DFT results

reaction NiCp(NO)* + H* → Ni(NO)* + CpH* on Al/Ni-terminated NiAl(110); RPBE//rev-vdW-DF2 (remark: the saddle is only one stage's, and another may be higher; DFT didn't follow the whole path); barrier height from the separately adsorbed reactants 1.83 eV
superlattice of alternating rutile TiO2 and SiO2 layers in the (001) orientation, cation planes per layer: 7/1, stress-free, SG C2/m, axes: ideal rutile with a ≤ b, single domain, const. strain, T = 0 K; DFT (LDA) (remark: the same calculation in r2SCAN+rVV10 missed its lab check; undoped rutile TiO2 comes out much too soft); directionally averaged static relative permittivity εr 112; static permittivity ε⊥ perpendicular to the layers 134; static dielectric tensor component εaa 101; static relative permittivity along the b axis 101; εc(0) 134
a-SiO2 (1.4 free OH nm⁻²), etch step (*O)3SiF + HF(g) → (*O)2SiF2 + *OH (HF breaking the Si-O back bond), Si site with initial bond lengths Si-F 1.58 Å and Si-O 1.62, 1.64, 1.66 Å, breaking the 1.66 Å bond, 1.45 nm² cell; HSE06-D3(BJ)//r2SCAN+rVV10 (remark: not checked against measurements; one patch of a glass that a learned potential made; one site of one small amorphous model; the surface is metastable, as it has a lower form); energy change on adsorption of the intact reactant (negative if bound) -0.40 eV; energy change on forming the product from the separated reactants -1.88 eV; ΔEr for the best of the sites examined (separated reactants to product) -1.93 eV
perovskite NdScO3, stress-free, space group Pnma; r2SCAN+rVV10 (remark: not checked against measurements); effective coordination number of Sc 6; largest deviation of Sc from its ideal lattice site 0.00 Å; largest deviation of O from its ideal lattice site 0.64 Å
the reaction Ru(cymene)(chd)* → Ru(cyclo[C(C(CH3)2)CHCHC(CH3)CHCH])(chd)* + H* on Ru(0001) precovered with 5.0 H per nm², 1.59 nm² cell, chd: 1,3-cyclohexadiene, cymene: p-cymene; harmonic transition-state theory on RPBE//rev-vdW-DF2 (remark: the search may have missed a lower arrangement of the layer; any barrier to entering the layer is left out; may be too fast, as any rise to the separated fragments isn't counted); decadic logarithm of the reactive sticking coefficient at 300 °C in the absence of blocking by the layer -19.1
solid W(C3H5N)(MeCN)Cl4 (C3H5N has SMILES C=CC[N-2]), molecular crystal, space group P21, 2 formula units per primitive cell, an ordered model of a disordered crystal; rev-vdW-DF2 (remark: this method missed its lab check on differences between like compounds; melting and decomposition are ignored; this method overstates metal-organics' vapor pressures, on average over tenfold; a free molecule has an imaginary mode; this functional's sublimation energies depend on the pseudopotentials); base-10 logarithm of the vapor pressure in Pa at 25 °C -5.6; base-10 logarithm of the vapor pressure in Pa at 125 °C 0.3; base-10 logarithm of the vapor pressure in Pa at 175 °C 2.2; base-10 logarithm of the vapor pressure in Pa at 225 °C 3.7; sublimation point at 1 Torr 446 K
aqueous cleavage of the Si-O bond of SiF-O at a corner of the cage Si4O6, whose other corners bear H (a cluster model of SiO2) by F⁻, associative pathway, 3 additional explicit waters, etchant concentration 1 mol/L; LC-ωPBE-D3(BJ)/SMD//B3LYP-D4 (remark: this method missed its lab check; rough, as its top isn't a saddle); free energy of activation ΔG_act (25 °C, max. rise from reactants or any prior minimum) 44.4 kJ/mol; log10(k_Eyring/s⁻¹) per bond at 25 °C with 1 mol/L etchant 5.0
Y-doped wurtzite GaN with Y on 33.3% of cation sites, (0001) thin film under -3% biaxial strain, one quasirandom Ga32Y16N48 supercell; r2SCAN+rVV10 (remark: not checked against measurements); kt² 3.1 %
reaction SiF2Cl(g) + e⁻ → SiF2(g) + Cl⁻(g); r2SCAN-D4//ωB97X-D3(BJ) (remark: not checked against measurements); reaction threshold energy from thermochemistry at 0 K -0.58 eV
zircon-type HfSiO4, Vac_Si defect, charge -1, spin 1/2, about C1 symmetry, nucleus: Hf with 8 O at 1.95 to 2.36 Å, 4.26 Å from the atom with the most spin; r2SCAN on HSE06 geometries; atomic spin population (Voronoi partitioning) 0.003 electrons
MnP-type NiSi in Pnma; PBEsol + Boltzmann transport (remark: the same calculation in r2SCAN missed its lab check); electron mean free path λ along a at 295 K, from the ρλ product and the phonon-limited resistivity 12.9 nm; EMFP at 295 K, ∥ b (ρλ product / phonon-limited resistivity) 14.6 nm; electron mean free path λ along c at 295 K, from the ρλ product and the phonon-limited resistivity 16.8 nm; electron mean free path along [100], weighted by contribution to the current, at 295 K 13.7 nm; current-weighted electron MFP along b at 295 K 15.6 nm; current-weighted electron mean free path along the c axis at 295 K 17.1 nm
InGaZnO4 with an amorphous structure, O atom (bonded to 2 In and 1 Zn; 3.27 Å from the defect) at an O vacancy holding one H (charge -1; as H on metal; the missing O was bonded to 2 Ga and 2 Zn; nearest metals Zn at 2.0 Å, Ga at 2.0 Å, Zn at 2.0 Å, Ga at 2.4 Å and Zn at 3.3 Å); DFT-r2SCAN (remark: such values missed their lab check; a learned potential made the glass; metals trap two of the electrons, and in HSE06 such forms are almost never as stable as charge +1); ¹⁷O NMR quadrupolar coupling parameter C_Q 4.80 MHz; quadrupolar asymmetry parameter ηQ 0.68
Sc-doped layered hexagonal AlN (33.3% of cation sites, layers held flat), lattice-matched in plane to wurtzite (0001), biaxially strained by +2%, one SQS supercell (Al32Sc16N48); DFT (LDA) (remark: not checked against measurements); ΔE relative to the wurtzite film 66.3 meV per formula unit
B at the Σ3 (111)[1-10] symmetric tilt grain boundary in fcc Ir, one solute atom per 0.77 nm²; DFT-r2SCAN (remark: only its sign was checked against measurements); change in ideal work of separation per segregant atom, Rice-Wang thermodynamic model, segregant at its most favourable site on either fracture surface (negative if embrittling) -1.37 eV; segregation-induced change in ideal work of fracture per unit area, solute at its most stable site on either fracture surface -0.29 J m-2
amorphous InGaZnO_x (In/Ga/Zn molar ratio 5/1/6), O atom (bonded to 1 In and 2 Zn; to 1 In and 3 Zn without the defect; 2.73 Å from the defect) at an O vacancy (charge +2; the missing O was bonded to 1 In, 1 Ga and 2 Zn; nearest metals In at 2.2 Å, Zn at 2.6 Å, Zn at 2.8 Å, Ga at 2.9 Å and Zn at 3.0 Å); HSE06 on r2SCAN geometries (remark: such values missed their lab check; a learned potential made the glass; the structure isn't a minimum in HSE06); ¹⁷O NMR quadrupolar coupling parameter C_Q 5.02 MHz
H_i defect in amorphous In-Ga-Zn oxide, cation ratio In:Ga:Zn = 4:2:3, model 3 (168 atoms/cell); DD-PBE0 (remark: a learned potential made the glass; not checked against measurements); Ec − E(+1/-1) between the ground-state sites of the two charge states (q = -1: hydride only) -0.25 eV; +1/-1 transition level depth below the conduction band edge, from the global-minimum site of each charge state 0.03 eV
CH2NH* fragmentation step giving CH2* + NH* on an Mo(321) slab; RPBE//rev-vdW-DF2 (remark: not checked against measurements); energy change of the surface reaction, each species adsorbed on its own -0.75 eV
amorphous In-Zn-O with In:Zn = 1:3, Zn atom (bonded to 5 O; 3.46 Å from the defect) at interstitial H (charge -1; as H on metal; nearest metals Zn at 1.7 Å, Zn at 1.8 Å, Zn at 2.5 Å, Zn at 2.6 Å and Zn at 3.0 Å); DFT-r2SCAN (remark: not checked against measurements; a learned potential made the glass; usually not the lowest form at this charge; includes a lasting rearrangement of the glass; without the cell's charged background, about 0.2 eV higher per unit of positive charge; with the core hole its sign may differ); initial-state ΔBE(Zn 1s) vs. the Zn mean in the defect-free film -0.04 eV; initial-state contribution to the Zn 1s binding energy shift, referenced to the same atom with no defect present 0.41 eV
clean Cu(111), bis(ethylcyclopentadienyl)ruthenium adsorbed on a full inhibitor layer of 1-hexyne (bound by BuCCH → C6H9* + ½ H2; 6.1 per nm²), surface cell area 1.48 nm²; r2SCAN+rVV10; nearest-neighbor distance from the molecule's C to inhibitor H 2.65 Å; Ru height of the precursor above the pristine layer's top heavy atom 4.7 Å; adsorbate net charge from Bader analysis 0.00 e
amorphous Ga-Zn-O with Ga:Zn = 5:1, O atom (bonded to 3 Ga at 1.85 to 1.98 Å), defect-free, melt-quenched sample 1; HSE06 on r2SCAN geometries (remark: such values missed their lab check; a learned potential made the glass; the sign means little, as η is near 1); ¹⁷O NMR quadrupolar coupling parameter C_Q 4.47 MHz
amorphous In-Ga-O with In:Ga = 3:1, O atom (bonded to 3 In at 2.04 to 2.11 Å), defect-free, melt-quenched sample 3; LAK on r2SCAN geometries (remark: such values missed their lab check; a learned potential made the glass); ¹⁷O NMR quadrupolar coupling parameter C_Q 5.33 MHz
bare monoclinic HfO2(-111), C atom (bonded to 3 H and Si; one of 6 alike) of intact adsorbed SiMe3(NHSiMe3), coverage 0.76 per nm²; r2SCAN on r2SCAN+rVV10 geometries (remark: at best metastable, as a reacted form is lower); ground-state Bader charge of C -0.72 e; final-state Bader charge of C, including the core-hole charge -1.36 e; change in adsorbate Bader electron population from the ground state to the core-hole state (overestimates electron transfer) 0.10; peak-to-peak variation of the initial-state carbon 1s shift among like atoms 0.55 eV
H2O adsorbed at the (011) face of PtSi with Si termination (axis convention b < a < c); optB88-vdW//rev-vdW-DF2 (remark: the same calculation in rev-vdW-DF2 missed its lab check on binding energies); free energy of adsorption with harmonic vibrational contributions at 200 °C and 10 Pa 0.61 eV; free energy of adsorption with harmonic vibrational contributions at 300 °C and 10 Pa 0.82 eV; free energy of adsorption with harmonic vibrational contributions at 400 °C and 10 Pa 1.04 eV
oxygen vacancy (V_O) close to the interface between amorphous HfO2 and amorphous InGaZn4O7, 0.6 Å into the amorphous InGaZn4O7 from interface 1, total charge 0, reaction: the O vacancy + H2 → 2 H on its cations; RPBE + transition-state theory with a kT/h prefactor (remark: one path at one site in one model; the H2 is bound to the site; the products have a lower arrangement; not checked against measurements); base-10 logarithm of the reverse rate constant (s⁻¹) including zero-point energy at 125 °C -4.1; base-10 logarithm of the reverse rate constant (s⁻¹) including zero-point energy at 400 °C 3.1
a 5-atom Mo cluster on monolayer 1T-HfS2, lowest form found, unreacted with the surface; DFT-PBEsol (remark: the same calculation in r2SCAN+rVV10 missed its lab check; rests on an intact structure that is metastable against reacting with the surface; the flat form isn't level); energy gain per atom on clustering of isolated adatoms (positive if clustering is favourable) 0.29 eV; energy to remove one atom from the cluster as an isolated adatom 0.16 eV; E_f/atom, referenced to the bulk metal 2.19 eV; cluster binding energy per atom with respect to atoms in vacuum (> 0 if bound) 4.93 eV; fragmentation energy, N → 3 + 2 atoms, both fragments adsorbed 2.61 eV
thermal ALD of TiAl on Al-terminated γ-TiAl(110) from Ti(C6H6)2, then Al(CH3)2Cl, then H2, doses: 10 Pa for 2 s then 100 Pa for 10 s then 100 Pa for 10 s, with 5 s purges; a mean-field microkinetic model on RPBE//rev-vdW-DF2 (worse than guessing on published processes) (remark: this model missed its lab check; the model has no sink for the precursor's carbon, so any that stays limits growth; saturation is unsure, as dense layers rebuild the surface; no growth of TiAl, with solid TiC favoured; that may be false, as this functional puts deposition too far uphill); net Al deposition per ALD cycle at 100 °C 0.00 atoms/nm²; net Ti deposition per ALD cycle at 100 °C 0.00 atoms/nm²
reaction of BBr3 with Si2H6 to form BBr2SiH3 and SiH3Br in the gas phase; r2SCAN-D4//ωB97X-D3(BJ) (remark: not checked against measurements); activation enthalpy at 298 K relative to the separated reactants on the singlet surface 134.5 kJ/mol
otherwise H-passivated Ge(110) surface, reaction SiH3Cl(g) → SiH2Cl* + H* (dissociative adsorption) at two bonded surface atoms (bare Ge and bare Ge), 1.36 nm² supercell; transition-state theory on rev-vdW-DF2//r2SCAN+rVV10 (remark: r2SCAN+rVV10 missed its lab check on barriers); decadic logarithm of the rate per available site in 1/s, from the gas phase over the barrier, at 1 Torr and 300 °C -2.9; decadic logarithm of the rate per available site in 1/s, from the gas phase over the barrier, at 1 Torr and 400 °C -2.3; decadic logarithm of the rate per available site in 1/s, from the gas phase over the barrier, at 1 Torr and 500 °C -1.8; lg(k/s⁻¹), adsorbed state → TS, at 300 °C 5.3; lg(k/s⁻¹), adsorbed state → TS, at 400 °C 6.3; lg(k/s⁻¹), adsorbed state → TS, at 500 °C 7.0
gaseous GaMe2(OEt), name: ethoxodimethylgallium; ωB97X-D3(BJ); Ga Hirshfeld charge 0.56 e; net charge on each methyl ligand from Hirshfeld population analysis -0.15 e; sum of Hirshfeld atomic charges over the ethoxo ligand -0.27 e
otherwise clean Si(001)-2×1, with its top layer of Ge, reaction Si2H5* → SiH2* + SiH3* (decomposition of an adsorbed fragment; the group's SiH3 moves to a surface Ge atom that is three or more bonds from its site, and its Si atom bonds to a surface Ge atom that is two bonds from its site) at the two atoms of one dimer (Ge-Si2H5 and Ge-H), 2.36 nm² cell; HSE06-D3(BJ)//r2SCAN+rVV10 (remark: not checked against measurements); ΔEr (product at best site found) -0.48 eV
a-Al2O3 slab with 7.2 surface OH per nm², reaction O-H* + MoO2Cl2 → O-MoO2Cl* + HCl at a full inhibitor layer of acetic acid (bound by AcOH + OH* → C2H3O2* + H2O; 5.4 per nm²), less one molecule per cell,, 1.11 nm² periodic slab, gas held at 10 Pa; transition-state theory on ωB97M-V//r2SCAN+rVV10 (remark: not checked against measurements; one patch of a glass that a learned potential made; the reference layer relaxed to a lower form; the slab has a lower form; with estimated vibrations); log₁₀ of the net reaction rate per surface site (s⁻¹) at 250 °C, side reactions ignored -3.4; log₁₀ of the net reaction rate per surface site (s⁻¹) at 400 °C, side reactions ignored -2.8; log₁₀ of the net reaction rate per surface site (s⁻¹) at 550 °C, side reactions ignored -2.4
In_Al point defect close to the interface of amorphous Al2O3 on amorphous InGaZnO4, z = 0.2 Å into a-InGaZnO4 (z = 0 at interface 1), bonding neighbors: 5 O; DFT-HSE06 (remark: one site in one model; a metastable level; this method missed its lab check); trap energy ET − EV for the +1/0 transition, with respect to the a-Al2O3 valence band 0.54 eV; trap depth below the conduction band of amorphous Al2O3, +1/0 transition 4.90 eV